r2SCAN+D3(BJ)-ATM predicts that Mo2NbSi2Zr (space group Pmn21) has a volume per atom of 16 Å3/atom.
evGW0@PBEsol predicts that Cd4HgMgSe4Te2 (space group Pmm2) ((1+1) SL) has a calculated electronic band gap of 0.9 eV.